Computed values

| Formula | Space group | Method | Result |
|---|---|---|---|
| Cs2Sr2(CO3)3 | I213 | r²SCAN | field gradient Vzz (Cs) -5.99 ×10²¹ V/m²; field gradient's asymmetry (Cs) 0.00; quadrupole coupling size (Cs) 0.497 MHz; highest NQR line (Cs) 0.107 MHz; field gradient Vzz (Sr) 5.54 ×10²¹ V/m²; field gradient's asymmetry (Sr) 0.00 |
| TiSnSe2 | R-3m | r²SCAN | field gradient Vzz (Se) 7.31 ×10²¹ V/m²; field gradient's asymmetry (Se) 0.00 |
| ZrP2S7 | Fddd | r²SCAN+rVV10 | field gradient Vzz (Zr) -6.39 ×10²¹ V/m²; field gradient's asymmetry (Zr) 0.96; quadrupole coupling size (Zr) 27.2 MHz; highest NQR line (Zr) 7.24 MHz; field gradient Vzz (P) -2.95 ×10²¹ V/m²; field gradient's asymmetry (P) 0.88 |
| NaAlTa(PO4)3 | R3c | r²SCAN | field gradient Vzz (P) -3.64 ×10²¹ V/m²; field gradient's asymmetry (P) 0.50 |
| RbMg2Cl5 | Cmcm | r²SCAN+rVV10 | field gradient Vzz (Rb) -3.59 ×10²¹ V/m²; field gradient's asymmetry (Rb) 0.34; quadrupole coupling size (Rb) 11.6 MHz; highest NQR line (Rb) 5.91 MHz; field gradient Vzz (Mg) 1.40 ×10²¹ V/m²; field gradient's asymmetry (Mg) 0.40 |
| LaCe3Ac4N8 | R-3m | r²SCAN | field gradient Vzz (La) 9.46 ×10²¹ V/m²; field gradient's asymmetry (La) 0.00; quadrupole coupling size (La) 47.1 MHz; highest NQR line (La) 10.1 MHz |
| BiOF | P21/c | r²SCAN | field gradient Vzz (Bi) -41.7 ×10²¹ V/m²; field gradient's asymmetry (Bi) 0.27; quadrupole coupling size (Bi) 426 MHz; highest NQR line (Bi) 70.5 MHz; field gradient Vzz (O) -6.35 ×10²¹ V/m²; field gradient's asymmetry (O) 0.11 |
| Sc2Zn3Sn | Fmmm | r²SCAN | field gradient Vzz (Sn) 5.10 ×10²¹ V/m²; field gradient's asymmetry (Sn) 0.00 |